| compound | symmetry | system | functional | principal ¹⁷O hyperfine value (smallest in size) [MHz] | principal ¹⁷O hyperfine value (middle in size) [MHz] | principal ¹⁷O hyperfine value (largest in size) [MHz] | core-polarization part of the isotropic ¹⁷O hyperfine coupling [MHz] |
|---|---|---|---|---|---|---|---|
| monoclinic hafnium dioxide | - | hafnium-site vanadium, charge -1, spin 1, about C1 symmetry, nucleus: O with 3 Hf at 2.12 to 2.21 Å and 1 V at 2.18 Å, 2.18 Å from the atom with the most spin | HSE06 | 0.41 | 1.97 | 4.08 | -0.05 |
| alpha-aluminium oxide | R-3c, no. 167 | aluminum-site cobalt, charge +1, spin 1/2, about C3 symmetry, nucleus: O with 3 Al at 1.88 to 2.01 Å and 1 Co at 1.90 Å, 1.9 Å from the atom with the most spin, mean of 3 alike | HSE06 | -3.02 | -9.33 | 12.5 | -3.98 |
| beta-gallia | - | gallium-site lithium complexed with gallium-site iron, charge -2, spin 5/2, on the Ga site with 6 O at a mean 2.00 Å and the Ga site with 6 O at a mean 2.00 Å, about C1 symmetry, nucleus: O with 2 Ga at 1.82 to 1.84 Å and 1 Fe at 1.99 Å, 1.99 Å from the atom with the most spin | HSE06 | -12.6 | -14.6 | -19.4 | 2.17 |
| ordered Hf0.5Zr0.5O2 | Pc, no. 7 | oxygen vacancy complexed with hafnium-site gallium, polar orthorhombic phase, Hf and Zr in alternate (001) planes, charge +2, spin 1/2, on the O site with 2 Hf and 1 Zr at a mean 2.11 Å, about C1 symmetry, nucleus: O with 1 Ga at 1.93 Å and 2 Zr at 2.12 to 2.25 Å, 2.64 Å from the atom with the most spin | HSE06 | -0.14 | -0.63 | -21.6 | 5.66 |
| monoclinic zirconium oxide | P2_1/c, no. 14 | zirconium-site yttrium complexed with oxygen-site fluorine, charge -1, spin 1/2, on the O site with 3 Zr at a mean 2.09 Å, about C1 symmetry, nucleus: O with 4 Zr at 2.14 to 2.30 Å, 2.14 Å from the atom with the most spin | HSE06 | 5.73 | 7.78 | -13.0 | 3.35 |
| bixbyite yttrium(III) oxide | - | oxygen-site chlorine, charge -1, spin 1, about C1 symmetry, nucleus: O with 4 Y at 2.23 to 2.28 Å, 6.76 Å from the atom with the most spin | HSE06 | -6.22 | -6.44 | -11.9 | 1.19 |
| rutile germanium oxide | P4_2/mnm, no. 136 | germanium-site nickel, charge -2, spin 1, about D2h symmetry, nucleus: O with 3 Ge at 1.86 to 1.90 Å, 4.38 Å from the atom with the most spin, mean of 2 alike | HSE06 | -3.93 | -3.97 | -5.01 | 0.08 |
| quartz (silicon(IV) oxide) | P3_221, no. 154 | oxygen-site sulfur complexed with oxygen-site carbon, charge +1, spin 1/2, about C1 symmetry, nucleus: O with 2 Si at 1.61 to 1.62 Å, 2.69 Å from the atom with the most spin | HSE06 | -0.98 | -1.13 | -14.9 | 3.56 |
| HfSiO4 | I41/amd | vanadium (V, which isn't a vacancy) on Hf's site, charge -1, spin 1, about Cs symmetry, nucleus: O with 1 Si at 1.62 Å, 1 V at 2.16 Å and 1 Hf at 2.21 Å, 2.16 Å from the atom with the most spin | HSE06 | 0.61 | 0.81 | 2.30 | 0.28 |